r²SCAN predicts that potassium selenate tellurate [C2/c, No. 15] has a bulk modulus of 26 GPa. r²SCAN gives Sm3Co2Ge3 [Cmcm, No. 63] a bulk modulus of 89 GPa. r²SCAN gives Rb2Ni3Se4 [Fddd] a bulk modulus of 25 GPa. r²SCAN gives TiRhPtAl [I-4m2, No. 119] a bulk modulus of 215 GPa.